When an In atom (with a share of the trapped electrons; neighbours O at 2.07, 2.18, 2.23 and 2.50 Å; nearest metal Ga at 2.60 Å; 3.67 Å from the defect) at interstitial H (charge -1; as a hydroxyl; nearest metals Ga at 2.6 Å, In at 2.7 Å, Ga at 2.8 Å, Ga at 2.9 Å and Ga at 3.2 Å) in amorphous In-Ga oxide (In:Ga = 1:5) is calculated with r2SCAN ΔSCF (remark: not checked against measurements; a learned potential made the glass; metals trap two of the electrons, and in HSE06 such forms are almost never as stable as charge +1; includes a lasting rearrangement of the glass; without the cell's charged background, about 0.2 eV higher per unit of positive charge), the ΔBE(In 3d) relative to the In mean in the defect-free film is -0.38 eV. We ran PBEsol ΔSCF on HSE06 geometries on an In atom (bonded to 5 O at 2.08 to 2.44 Å; 2.4 Å from the defect's centre; 6.0 Å into the amorphous InGaZnO4 from the other interface) at an O vacancy with added F (charge +1; 6.0 Å into the amorphous InGaZnO4 from the interface) in a stack of a-Al2O3-coated a-InGaZnO4 (remark: atoms' shifts narrowly missed their lab check; one small model of the interface; includes a wider rearrangement of the stack) and found that its In 3d binding energy shift relative to the average inside the defect-free amorphous InGaZnO4 is 0.24 eV, its initial-state contribution to the In 3d core-level shift relative to the mean line position inside defect-free amorphous InGaZnO4 is 0.24 eV and its screening contribution to the In 3d binding-energy shift with respect to the average inside the a-InGaZnO4 without the defect is 0.00 eV. When an In atom (neighbours O at 2.10, 2.10, 2.14 and 2.16 Å; H at 1.86 Å; nearest metal In at 3.10 Å; 1.86 Å from the defect) at interstitial H (charge -1; as H on metal; nearest metals In at 1.9 Å, In at 2.0 Å, Ga at 3.2 Å, Ga at 3.2 Å and In at 3.5 Å) in amorphous In-Ga oxide (In:Ga = 1:2) is calculated with r2SCAN ΔSCF (remark: not checked against measurements; a learned potential made the glass; usually not the lowest form at this charge; includes a lasting rearrangement of the glass; without the cell's charged background, about 0.2 eV higher per unit of positive charge), the ΔBE(In 3d) relative to the In mean in the defect-free film is 0.25 eV. When an In atom (with a share of the trapped electrons; neighbours O at 2.09, 2.11, 2.14 and 2.45 Å; nearest metal In at 2.81 Å; 3.11 Å from the defect) at interstitial H (charge -1; as a hydroxyl; nearest metals Ga at 2.4 Å, In at 2.6 Å, Ga at 2.8 Å, In at 3.0 Å and In at 3.1 Å) in amorphous indium gallium oxide with an atomic In:Ga ratio of 2:1 is calculated with HSE06 ΔSCF on r2SCAN geometries (remark: not checked against measurements; a learned potential made the glass; metals trap two of the electrons, and in HSE06 such forms are almost never as stable as charge +1; without the cell's charged background, about 0.2 eV higher per unit of positive charge), the ΔBE(In 3d) relative to the In mean in the defect-free film is -0.32 eV. When an In atom (neighbours O at 2.04, 2.06, 2.16, 2.33, 2.33 and 2.37 Å; nearest metal Ga at 3.16 Å) in amorphous indium gallium zinc oxide with an atomic ratio of In:Ga:Zn = 1:2:1 (no defects, quench #8) is calculated with LAK ΔSCF on r2SCAN geometries (remark: not checked against measurements; a learned potential made the glass), the ΔBE(In 3d) relative to the In mean in the defect-free film is 0.08 eV. When an In atom (neighbours O at 2.13, 2.19, 2.20, 2.23 and 2.25 Å; H at 1.79 Å; nearest metal In at 2.93 Å; 1.79 Å from the defect) at an O vacancy holding two H (charge 0; as two H on metals; the missing O was bonded to 1 In, 2 Ga and 1 Zn; nearest metals Ga at 1.7 Å, Zn at 1.8 Å, In at 2.2 Å, Ga at 3.1 Å and In at 3.7 Å) in amorphous indium gallium zinc oxide with an atomic ratio of In:Ga:Zn = 2:1:1 is calculated with LAK ΔSCF on r2SCAN geometries (remark: not checked against measurements; a learned potential made the glass), the ΔBE(In 3d) relative to the In mean in the defect-free film is -0.14 eV. When an In atom (with a share of the trapped electrons; neighbours O at 2.14, 2.16, 2.18 and 2.32 Å; nearest metal Ga at 2.58 Å; 4.2 Å from the defect) at interstitial H (charge -1; as a hydroxyl; nearest metals Zn at 2.5 Å, Ga at 2.5 Å, Zn at 2.6 Å, Ga at 2.7 Å and Zn at 2.8 Å) in amorphous indium gallium zinc oxide with an atomic ratio of In:Ga:Zn = 1:1:2 is calculated with LAK ΔSCF on r2SCAN geometries (remark: not checked against measurements; a learned potential made the glass; metals trap two of the electrons, and in HSE06 such forms are almost never as stable as charge +1; includes a lasting rearrangement of the glass; without the cell's charged background, about 0.2 eV higher per unit of positive charge), the ΔBE(In 3d) relative to the In mean in the defect-free film is -0.36 eV. We ran HSE06 ΔSCF on r2SCAN geometries on a metal with a share of the trapped electrons at interstitial H (charge -1; with two electrons trapped on metals) in amorphous InGaZnO4 (remark: not checked against measurements; a learned potential made the glass; without the cell's charged background, about 0.2 eV higher per unit of positive charge; some sites may ionize in a larger cell; some sites aren't minima in HSE06; most sites include a lasting rearrangement of the glass; most sites are probably less stable than at charge +1) and found that its In 3d BE shift vs. the defect-free film's In mean (average of 68 In sites) is -0.53 eV, its minimum In 3d core-level binding-energy shift over 68 In sites (relative to the In mean in the defect-free film) is -1.40 eV, its shift in In 3d core-electron binding energy (ΔCEBE) from the In average of the film without defects, maximum of 68 indium sites is 0.36 eV and its site-averaged In 3d CLS in 3-fold oxygen coordination (19 sites, site BE minus mean In BE in the defect-free film) is -0.38 eV.